Simulation summary

| crystal | system | method | remark | intrinsic-atomic-orbital (IAO) charge of In (ground state) [e] |
|---|---|---|---|---|
| a-Al2O3 on a-InGaZnO4 | In atom (bonded to 5 O at 2.04 to 2.32 Å; 3.2 Å from the defect's centre; 0.9 Å into the amorphous InGaZnO4 from the interface) at an O vacancy with added N (charge +4; spin moment 1 μB; 3.4 Å into the amorphous InGaZnO4 from the interface) in a stack | HSE06 hybrid DFT | one small model of the interface; includes a wider rearrangement of the stack; an unsure alignment; atoms move off their sites; the defect has rebonded away from its first site | 1.27 |
| a-Al2O3 on a-InGa3Zn2O8 | In atom (bonded to 6 O at 2.06 to 2.43 Å; 2.4 Å from the defect's centre; 5.3 Å into the amorphous InGa3Zn2O8 from the other interface) at an O vacancy (charge +2; 6.5 Å into the amorphous InGa3Zn2O8 from the interface) in a stack | HSE06 hybrid DFT | one small model of the interface; includes a wider rearrangement of the stack; atoms move off their sites | 1.23 |